{"compound": "Te3Zr2", "space_group": "R-3", "method": "r2SCAN+rVV10", "shear modulus [GPa]": 38, "Young's modulus [GPa]": 93}
{"compound": "In2Sn2Te3", "space_group": "R-3m", "method": "r2SCAN+rVV10", "shear modulus [GPa]": 16, "Young's modulus [GPa]": 42}
{"compound": "Li2PdH4", "space_group": "I4/mmm", "method": "r2SCAN", "formation energy [eV per atom]": -0.34}
{"compound": "CoFeHf2", "space_group": "Fm-3m", "system": "double counting: fixed, bands: r2scan, kelvin: 600, wavelength: 5000", "method": "r2SCAN+DMFT at 600 K with a fixed double counting", "paramagnet's gap in DMFT's optics [eV]": 0.0, "reflectance at 5000 nm by DMFT [%]": 90, "absorption coefficient at 5000 nm by DMFT [per μm]": 36.0, "weight of the conductivity under 0.5 eV by DMFT, as a share of the bands' [%]": 82, "solar absorptance of a flat surface by DMFT [%]": 45, "daylight transmittance of a metal's 10 nm film by DMFT [%]": 22}
{"compound": "NiSi4P3", "space_group": "R3m", "method": "r2SCAN", "bulk modulus [GPa]": 107}
{"compound": "MnO5SiTi", "space_group": "P-1", "method": "r2SCAN+U", "remark": "without LO-TO splitting", "highest zone-center phonon frequency [cm⁻¹]": 993}
{"compound": "Y3S4", "space_group": "I-43d", "method": "r2SCAN+rVV10", "density [g/cm³]": 4.60, "energy above competing phases [meV/atom]": 84, "cohesive energy [eV/atom]": 5.94, "states at Fermi level [per eV per atom]": 0.62}
{"compound": "SrRh2O4", "space_group": "P21/m", "method": "r2SCAN", "formation energy [eV per atom]": -1.60}
{"compound": "HfO8PbV2", "space_group": "I-4", "method": "r2SCAN+U", "bulk modulus [GPa]": 150}
{"compound": "KNaSnSi3As6", "space_group": "P-1", "method": "r2SCAN", "formation energy [eV per atom]": -0.30}
{"compound": "CaIn4N4Na", "space_group": "P2/m", "method": "r2SCAN+rVV10", "remark": "the magnetic order is undecided", "largest atomic moment [μB]": 0.17, "magnetisation [T]": 0.00, "size of the spin polarisation at Fermi level [%]": 0.00, "lead of parallel spins over the best other order [meV per magnetic atom]": -2}
{"compound": "C14 Laves phase ScTc2", "space_group": "P63/mmc", "method": "r2SCAN", "formation energy [eV per atom]": -0.33}
{"compound": "CoAl(BO3)2", "space_group": "R32", "system": "temperature: 300, grain: 20", "method": "Boltzmann equation in r2SCAN", "mean lattice thermal conductivity at 300 K by the Boltzmann equation in r2SCAN [W/(m K)]": 40.04, "lattice thermal conductivity in its worst direction at 300 K by the Boltzmann equation in r2SCAN [W/(m K)]": 34.93, "ratio of the best direction's lattice thermal conductivity to the worst's at 300 K by the Boltzmann equation in r2SCAN": 1.22, "mean width of the phonons, as a share of their frequency, at 300 K by the Boltzmann equation in r2SCAN [%]": 0.49, "share of the lattice thermal conductivity that is tunnelling between modes at 300 K by the Boltzmann equation in r2SCAN [%]": 1.30, "mean lattice thermal conductivity in r2SCAN at 300 K in grains of 20 nm [W/(m K)]": 10.9}
{"compound": "GaNOZn", "space_group": "Pmc21", "method": "r2SCAN", "net magnetic moment [μB per atom]": 0.00}
{"compound": "ScOF", "space_group": "P-6m2", "method": "r2SCAN", "calculated band gap [eV]": 4.36}
{"compound": "Cu3Al", "space_group": "I4/mmm", "method": "r2SCAN", "root-mean-square Fermi velocity [10⁵ m/s]": 10.63, "plasma frequency along a [eV]": 8.91, "plasma frequency along b [eV]": 8.91, "plasma frequency along c [eV]": 8.28}
{"compound": "Hf5MoN6 (10-1)", "space_group": "C2/m", "method": "r2SCAN", "work function [eV]": 2.22}
{"compound": "CuTi3 (321)", "space_group": "Pm-3n", "method": "PBEsol", "work function [eV]": 3.69}
{"compound": "As8HgSi4Zn3", "space_group": "P-4", "method": "r2SCANh", "formation energy [eV per atom]": -0.23}
{"compound": "As2OSr4", "space_group": "I4/mmm", "method": "r2SCANh", "formation energy [eV per atom]": -1.87}
{"compound": "WP", "space_group": "I41md", "method": "r2SCAN", "shear modulus [GPa]": 142, "Young's modulus [GPa]": 360}
{"compound": "C2Mo2N2NbTa", "space_group": "Pmm2", "method": "r2SCAN", "resistivity at 300 K [μΩ cm]": 18.2}
{"compound": "BrC8K2", "space_group": "R-3m", "method": "r2SCAN", "bulk modulus [GPa]": 68}
{"compound": "N8ScZr6", "space_group": "Fm-3m", "method": "r2SCAN", "density [g/cm³]": 6.25, "energy above competing phases [meV/atom]": 28, "cohesive energy [eV/atom]": 6.99, "states at Fermi level [per eV per atom]": 0.16}